DFT results

r2SCAN meta-GGA gives an O atom (bonded to 1 In and 2 Ga; 3.22 Å from the defect) at interstitial H (charge -1; as H on metal; nearest metals Ga at 1.6 Å, Ga at 2.3 Å, Ga at 2.4 Å, Ga at 2.8 Å and Ga at 3.0 Å) in In-Ga-O in the amorphous phase (In:Ga at. ratio 1:5) (remark: such values missed their lab check; a learned potential made the glass; usually not the lowest form at this charge) a ¹⁷O quadrupolar coupling constant C_Q of 5.67 MHz and an electric-field-gradient (EFG) asymmetry η of 0.89. r2SCAN meta-GGA gives an Al vacancy near the interface of Al₀.₂₅Ga₀.₇₅N strained in-plane to the GaN(0001) lattice (3.5 Å from interface 2 into the Al₀.₂₅Ga₀.₇₅N facing the N-polar (000-1) face of GaN, bonded to 4 N) (remark: one site in one model; shallow levels aren't counted; the defect moves or rebonds away from this site) a lowest-energy charge state with the Fermi level at the GaN valence band edge of 3 e and a charge state with the lowest formation energy for EF at the CBM of GaN of -3 e. r2SCAN meta-GGA gives the Si_Y–F_O pair in C-type Y₂O₃ (charge 0, C1 symmetry, local vibrational mode: the 2nd highest of 3) a kinetic energy distribution (KED) fraction for the Si atom in the defect of 0.39, a fractional contribution to the mode's kinetic energy from the larger contributor of 2 oxygen atoms 1.70 Å from the defect's silicon of 0.25, a kinetic energy distribution (KED) fraction for the more weakly contributing of 2 O atoms located 1.70 Å from the defect Si of 0.24, a fraction of the mode's kinetic energy on one O atom 1.71 Å from the defect Si atom of 0.04 and an angular deviation from ⟨110⟩ of the motion of the silicon atom in the defect of 15 deg. HSE06 on r2SCAN+rVV10 geometries gives polar orthorhombic ZrO₂ (space group Pca2_1) with 3.12% of the cations replaced by La and 3.12% by V (stress-free, single Zr₃₀LaVO₆₄ special quasirandom structure, lowest-barrier path found without constraints for polarization reversal in 32 formula units) a calculated bandgap (at the transition state) of 3.77 eV. HSE06 hybrid DFT predicts that the Al_Zn–Ag_Zn pair in zinc-blende ZnS (energetically preferred configuration in each charge state) (remark: not checked against measurements) has a (+1/0) charge transition level above the VBM at -1.5% hydrostatic volume change of 0.235 eV, a (+1/0) charge transition level above the VBM at +1.5% hydrostatic volume change of 0.251 eV, a (+1/0) transition level above the valence band maximum under -2% biaxial (001) in-plane strain, for the lowest-energy orientation of 0.230 eV, a (+1/0) transition level above the valence band maximum under +2% biaxial (001) in-plane strain, for the lowest-energy orientation of 0.236 eV, a CTL (+1/0) from the valence band edge at -1% strain, [110] uniaxial loading, most favourable orientation of 0.228 eV and a CTL (+1/0) from the valence band edge at +1% strain, [110] uniaxial loading, most favourable orientation of 0.245 eV. HSE06 hybrid DFT predicts that a Si dangling bond (backed by three Si, a centre of the Pb family) near the interface of Si₄O₅N₂/Si(001) interface (0.9 Å into the Si from interface 1, total charge -1, reaction: Si-H → bare Si + H in a nearby bond) (remark: one path at one site in one model; an end point may not be fully relaxed; more than one step, with one saddle converged; this method missed its lab check) has an energy of the transition state relative to the neutral passivated site alone and an electron at the conduction edge of Si of 2.79 eV. r2SCAN meta-GGA predicts that Ca on Ga's site next to interstitial Li in beta-Ga2O3 [C2/m] (charge 0, on the Ga site with 6 O at 1.94 to 2.07 Å) (remark: such values missed their lab check, which had only other elements) has an initial-state Ga 2p BE shift vs. pristine bulk (one atom, 1.9 Å from defect center) of 0.21 eV, an initial-state Ga 2p BE shift vs. pristine bulk (one atom, 2.3 Å from defect center) of 0.11 eV, an initial-state Ga 2p BE shift vs. pristine bulk (one atom, 3.1 Å from defect center) of 0.32 eV and an initial-state Ga 2p BE shift vs. pristine bulk (one atom, 3.8 Å from defect center) of 0.29 eV. r2SCAN+rVV10 predicts that a free-standing (011) slab of monoclinic (P21/c) Hf₀.₅Zr₀.₅O₂ with 8 cation layers (Hf/Zr/Hf/Zr plane sequence, 1 O replaced per side per 38 Å² cell, with 2 Cl for every O removed) (remark: not checked against measurements) has a d_7,8 (cation layers numbered from the higher-E_vac surface) of 1.473 Å.